With GGA-PBEsol, we obtain for the band of the antisymmetric Si-C stretch of CH3 bonded to Si (mixed with the rock of CH3 bonded to Si; 2 modes per cell) at the reacting site after the step N-H* + SiMe3(NMe2) → N-SiMe3* + HNMe2 on fully passivated Si(100)-2×1 with one NH<sub>2</sub> on each dimer atom along one side of the row and one H on each along the other (cell area 1.2 nm²) (remark: the product may have lower forms) a mean length of the stretching bonds of 1.875 Å. Calculations on the band of the O-H stretch of weakly hydrogen-bonded OH bonded to Si (one mode per cell) at the reacting site before the step O-H* + SiH2I2 → O-SiH2I* + HI on α-cristobalite SiO2(101) with 4.9 single silanols per nm² (1.6 nm² cell) with r²SCAN+rVV10 yield a mean length of the stretching bonds of 0.968 Å, a Cartesian force constant between the bond's two atoms (along the bond) of 47.1 eV/Å² and a hydrogen-bond length from H to O of 2.30 Å.